Compound & System & Method & Remark & Result \\
\hline
Mo substituted at the W position in non-crystalline WSi$_{2}$ & avg. over sites & RPBE on r2SCAN geometries & not checked against measurements; a learned potential made the glass; sites were chosen for an easy hop of the host's atom & solute–vacancy binding energy for an adjacent W vacancy (positive = attraction) 0.02 eV; migration barrier into a neighboring W vacancy 2.09 eV; vacancy-mechanism activation energy referenced to W self-diffusion, ΔE$_{m}$ − E$_{b}$ with E$_{b}$ positive for attraction -0.16 eV \\
Cu substituted at the W position in non-crystalline Ta$_{40}$W$_{35}$Si$_{25}$ & avg. over sites & PBEsol on r2SCAN geometries & not checked against measurements; a learned potential made the glass; only 1 site gave a value; sites were chosen for an easy hop of the host's atom & solute–vacancy binding energy for an adjacent W vacancy (positive = attraction) 0.36 eV; migration barrier into a neighboring W vacancy 2.14 eV; vacancy-mechanism activation energy referenced to W self-diffusion, ΔE$_{m}$ − E$_{b}$ with E$_{b}$ positive for attraction -0.96 eV \\
Rh substituted at the W position in non-crystalline W$_{2}$N & avg. over sites & PBEsol on r2SCAN geometries & not checked against measurements; a learned potential made the glass; sites were chosen for an easy hop of the host's atom & solute–vacancy binding energy for an adjacent W vacancy (positive = attraction) 0.07 eV; migration barrier into a neighboring W vacancy 1.57 eV; vacancy-mechanism activation energy referenced to W self-diffusion, ΔE$_{m}$ − E$_{b}$ with E$_{b}$ positive for attraction -0.09 eV \\
Rh substituted at the W position in non-crystalline W$_{2}$C & avg. over sites & r2SCAN meta-GGA & not checked against measurements; a learned potential made the glass; sites were chosen for an easy hop of the host's atom & solute–vacancy binding energy for an adjacent W vacancy (positive = attraction) -0.13 eV; migration barrier into a neighboring W vacancy 0.44 eV; vacancy-mechanism activation energy referenced to W self-diffusion, ΔE$_{m}$ − E$_{b}$ with E$_{b}$ positive for attraction -0.27 eV \\
Cu substituted at the W position in non-crystalline W$_{64}$B$_{20}$N$_{16}$ & avg. over sites & PBEsol on r2SCAN geometries & not checked against measurements; a learned potential made the glass; only 2 sites gave a value; sites were chosen for an easy hop of the host's atom & solute–vacancy binding energy for an adjacent W vacancy (positive = attraction) 0.07 eV; migration barrier into a neighboring W vacancy 0.32 eV; vacancy-mechanism activation energy referenced to W self-diffusion, ΔE$_{m}$ − E$_{b}$ with E$_{b}$ positive for attraction -0.35 eV \\
K on W's site in amorphous W2N & mean over sites & RPBE on r2SCAN geometries & not checked against measurements; a learned potential made the glass; only 1 site gave a value; sites were chosen for an easy hop of the host's atom & solute–vacancy binding energy for an adjacent W vacancy (positive = attraction) 1.59 eV \\
Mo substituted at the W position in non-crystalline WN & avg. over sites & PBEsol on r2SCAN geometries & not checked against measurements; a learned potential made the glass; sites were chosen for an easy hop of the host's atom & solute–vacancy binding energy for an adjacent W vacancy (positive = attraction) -0.17 eV; migration barrier into a neighboring W vacancy 1.08 eV; vacancy-mechanism activation energy referenced to W self-diffusion, ΔE$_{m}$ − E$_{b}$ with E$_{b}$ positive for attraction 0.05 eV \\
Rh substituted at the W position in non-crystalline W$_{39}$Si$_{23}$N$_{38}$ & avg. over sites & PBEsol on r2SCAN geometries & not checked against measurements; a learned potential made the glass; only 2 sites gave a value; sites were chosen for an easy hop of the host's atom & solute–vacancy binding energy for an adjacent W vacancy (positive = attraction) -0.05 eV; vacancy-mechanism activation energy referenced to W self-diffusion, ΔE$_{m}$ − E$_{b}$ with E$_{b}$ positive for attraction -0.11 eV \\